Simulation summary

Calculations on AgAl₅S₈ (F-43m, No. 216) with PBE yield a frequency of the lowest Γ-point optical mode (negative values denote imaginary frequencies) of 91.36 1/cm. With PBEsol, we obtain for zinc-blende GaAs (F-43m) (-1% uniaxial strain along [111]) a frequency of the lowest Γ-point optical mode (negative values denote imaginary frequencies) of 264.1 1/cm. Calculations on L12 Pd₃Au (under biaxial strain of -2% in the (110) plane) with r2SCAN yield a frequency of the lowest Γ-point optical mode (negative values denote imaginary frequencies) of 119.0 1/cm. Calculations on SnGeSi2S8 (Imm2) with SevenNet-l3i5 (machine-learned potential) yield a frequency of the lowest Γ-point optical mode (negative values denote imaginary frequencies) of -211.1 1/cm. With PBE, we obtain for wurtzite CdSe a frequency of the lowest Γ-point optical mode (negative values denote imaginary frequencies) of 34.61 1/cm. Calculations on GaAlBN3 (P3m1) (at 2.5 GPa) with PBEsol yield a frequency of the lowest Γ-point optical mode (negative values denote imaginary frequencies) of 137.5 1/cm. Calculations on AgIn (P-6m2, No. 187) (uniaxial strain ∥ [11-20]: +0.75%) with PET-MAD-S 1.6 (machine-learned potential) yield a frequency of the lowest Γ-point optical mode (negative values denote imaginary frequencies) of 70.17 1/cm. With PBEsol, we obtain for ordered Si₀.₅Ge₀.₅ (I-4m2, No. 119) (under biaxial strain of -0.8% in the (001) plane) a frequency of the lowest Γ-point optical mode (negative values denote imaginary frequencies) of 81.38 1/cm. With PET-OMAD-S (machine-learned potential), we obtain for YGaN₂ (P3m1, No. 156) a frequency of the lowest Γ-point optical mode (negative values denote imaginary frequencies) of 117.3 1/cm. Calculations on NaHgP (P4/nmm, No. 129) with MACE-MPA-0 (machine-learned potential) yield a frequency of the lowest Γ-point optical mode (negative values denote imaginary frequencies) of 14.40 1/cm. Calculations on a 2D form of MnBr₂ (biaxial strain ε∥ = +0.5%) with MACE-MPA-0 (machine-learned potential) yield a frequency of the lowest Γ-point optical mode (negative values denote imaginary frequencies) of 70.66 1/cm. Calculations on 4H-Ge (P6₃/mmc, No. 194) with PET-OMAD-S (machine-learned potential) yield a frequency of the lowest Γ-point optical mode (negative values denote imaginary frequencies) of 48.00 1/cm. Calculations on 1T-PtS2 (P-3m1) with GFN1-xTB (tight binding) yield a frequency of the lowest Γ-point optical mode (negative values denote imaginary frequencies) of -252.0 1/cm. Calculations on hexagonal close-packed Li (+3.6% biaxial strain in (11-20), no Poisson relaxation) with SevenNet-l3i5 (machine-learned potential) yield a frequency of the lowest Γ-point optical mode (negative values denote imaginary frequencies) of 63.55 1/cm. With EAM (force field), we obtain for hcp Mg (under biaxial strain of -1.6% in the (11-20) plane) a frequency of the lowest Γ-point optical mode (negative values denote imaginary frequencies) of 120.3 1/cm. Calculations on InAlPAs (Pmm2, No. 25) (under biaxial strain of -3% in the (001) plane) with PBEsol yield a frequency of the lowest Γ-point optical mode (negative values denote imaginary frequencies) of 71.02 1/cm. Calculations on wurtzite ZnS (P6₃mc, No. 186) with PBEsol yield a frequency of the lowest Γ-point optical mode (negative values denote imaginary frequencies) of 69.05 1/cm. With PBEsol, we obtain for wurtzite InAs (under biaxial strain of -3% in the (0001) plane) a frequency of the lowest Γ-point optical mode (negative values denote imaginary frequencies) of 37.59 1/cm. With PBE, we obtain for cubic BaF2 (Fm-3m) (remark: doubtful) a frequency of the lowest Γ-point optical mode (negative values denote imaginary frequencies) of 165.9 1/cm. Calculations on CoNiAl₂ (P4/mmm, No. 123) (under biaxial strain of +1.2% in the (100) plane) with LDA yield a frequency of the lowest Γ-point optical mode (negative values denote imaginary frequencies) of 185.4 1/cm. With PBEsol, we obtain for Cd4SSe2Te (P3m1) a frequency of the lowest Γ-point optical mode (negative values denote imaginary frequencies) of 18.66 1/cm. With SevenNet-0 (machine-learned potential), we obtain for HfCoNiSi₂ (I-4m2, No. 119) a frequency of the lowest Γ-point optical mode (negative values denote imaginary frequencies) of 100.2 1/cm. Calculations on ordered CdS₀.₅Te₀.₅ (P-4m2, No. 115) (+1.5% biaxial strain in (110), no Poisson relaxation) with PET-OMat-S (machine-learned potential) yield a frequency of the lowest Γ-point optical mode (negative values denote imaginary frequencies) of 43.56 1/cm. Calculations on AuCuSn₈ (C222, No. 21) with PBE+D3(BJ) yield a frequency of the lowest Γ-point optical mode (negative values denote imaginary frequencies) of 31.95 1/cm. With PET-MAD-S 1.6 (machine-learned potential), we obtain for HfWO5 (I4mm) a frequency of the lowest Γ-point optical mode (negative values denote imaginary frequencies) of -165.2 1/cm. With rev-vdW-DF2, we obtain for PbZrO₃ (P4mm, No. 99) a frequency of the lowest Γ-point optical mode (negative values denote imaginary frequencies) of -54.08 1/cm. With r2SCAN, we obtain for delta-WN a frequency of the lowest Γ-point optical mode (negative values denote imaginary frequencies) of 471.8 1/cm. With PBEsol, we obtain for Pd₂Si (Pnma, No. 62) a frequency of the lowest Γ-point optical mode (negative values denote imaginary frequencies) of 58.51 1/cm. With PBE, we obtain for In₃PAsSb (Cm, No. 8) a frequency of the lowest Γ-point optical mode (negative values denote imaginary frequencies) of 45.11 1/cm. With PBE+D3(BJ), we obtain for MgSnN2 (P3m1) a frequency of the lowest Γ-point optical mode (negative values denote imaginary frequencies) of 126.2 1/cm. With PBE, we obtain for CrMoO₆ (P4mm, No. 99) a frequency of the lowest Γ-point optical mode (negative values denote imaginary frequencies) of -613.6 1/cm. Calculations on PbTi2SnO6 (P4/mmm) (at 3 GPa) with PBE yield a frequency of the lowest Γ-point optical mode (negative values denote imaginary frequencies) of -176.3 1/cm.